Computed values

[DFT (LDA)] NbPt2, (110) film, about 10 Å thick, with Hf for the outermost Nb: DOS within ~0.2 eV of E_F = 0.500 states/eV per atom
[hybrid DFT (HSE06)] Ti4Rh5Al intermetallic (P4/mmm), (110) face, 6.2 Å thick film: DOS within ~0.2 eV of E_F = 0.607 states/eV per atom
[hybrid DFT (HSE06)] Ca5Ag4Zn intermetallic (P4/mmm), (101) face, 7.2 Å thick film: DOS within ~0.2 eV of E_F = 0.473 states/eV per atom
[DFT (r2SCAN)] silver telluride (Ag3Te2) (P-421m), (001) face, 10.2 Å thick film: DOS within ~0.2 eV of E_F = 0.622 states/eV per atom
[DFT (PBEsol)] BaMg2AuZn intermetallic (I4mm), (100) face, 9.0 Å thick film: DOS within ~0.2 eV of E_F = 0.612 states/eV per atom
[HSE12] Sr4RhAg2 intermetallic (C2/m), (110) face, 13.2 Å thick film: DOS within ~0.2 eV of E_F = 0.524 states/eV per atom
[DFT (r2SCAN)] Sc5CO5 (100) (C2/m), 14.2 Å thick film: DOS within ~0.2 eV of E_F = 0.367 states/eV per atom
[hybrid DFT (HSE06)] Mg5Cu (P-62m), (10-10) surface, 9.2 Å film: DOS within ~0.2 eV of E_F = 0.357 states/eV per atom
[DFT (PBEsol)] CaMg5La4 intermetallic (P4/mmm), (101) face, 15.4 Å thick film: DOS within ~0.2 eV of E_F = 1.103 states/eV per atom
[DFT (LDA)] MgNi2Ga intermetallic, slab model of the (110) surface, slab thickness of about 8 Å (remark: doubtful): DOS within ~0.2 eV of E_F = 0.467 states/eV per atom
[DFT (LDA)] yttrium gallium nitride (Y4Ga2N) (I4/mmm), (001) face, 7.4 Å thick film: DOS within ~0.2 eV of E_F = 0.616 states/eV per atom
[MS1] ZrPdIn2 (Cmcm), (110) surface, 8.1 Å film: DOS within ~0.2 eV of E_F = 0.492 states/eV per atom
[DFT (r2SCAN)] LaC8 (P6/mmm), (10-11) surface, 12.7 Å film: DOS within ~0.2 eV of E_F = 0.169 states/eV per atom
[vdW-DF] InSnBi intermetallic, slab model of the (100) surface, slab thickness of about 9 Å (remark: doubtful): DOS within ~0.2 eV of E_F = 0.493 states/eV per atom
[GAM] U2Co2Al (P4/mbm), (100) surface, 14.0 Å film (remark: doubtful): DOS within ~0.2 eV of E_F = 1.972 states/eV per atom, DOS spin polarization near E_F = 59.02 %, maximum local spin moment = 2.874 μ_B
[BEEF-vdW] Ni6SbTe2 (100) (I4mm), 3.8 Å thick film: DOS within ~0.2 eV of E_F = 1.298 states/eV per atom
[DFT (r2SCAN)] Y2IrSi (Amm2), (010) surface, 6.2 Å film: DOS within ~0.2 eV of E_F = 0.741 states/eV per atom
[hybrid DFT (HSE06)] AuAg4 intermetallic (R-3m): DOS within ~0.2 eV of E_F = 0.225 states/eV per atom
[r²SCAN+rVV10] FeGeO3 clinopyroxene (C2/c), (001) surface, 7.5 Å film (remark: doubtful: the run may have ended in a false, metastable or unconverged electronic or spin state): DOS within ~0.2 eV of E_F = 0.213 states/eV per atom, DOS spin polarization near E_F = -90.31 %
[DFT (LDA)] calcium iron carbide (CaFeC), slab model of the (100) surface, approximately 12 Å thick, indexed in the unit cell of the ordered structure: DOS within ~0.2 eV of E_F = 0.571 states/eV per atom
[DFT (r2SCAN)] Sr5MgIn4, (110) film, about 9 Å thick, with Hg for the outermost In (remark: doubtful): DOS within ~0.2 eV of E_F = 0.718 states/eV per atom
[BEEF-vdW] tin bismuth telluride (Sn4BiTe5) (I4/m): DOS within ~0.2 eV of E_F = 0.467 states/eV per atom
[DFT (PBEsol)] LaYAgCu intermetallic, slab model of the (110) surface, thickness ≈ 8 Å, Au substituted for the outermost Ag: DOS within ~0.2 eV of E_F = 0.905 states/eV per atom
[DFT (r2SCAN)] Sc3HfCu2 intermetallic (P4mm), (110) face, 4.5 Å thick film: DOS within ~0.2 eV of E_F = 0.815 states/eV per atom, DOS spin polarization near E_F = 17.45 %, maximum local spin moment = 0.136 μ_B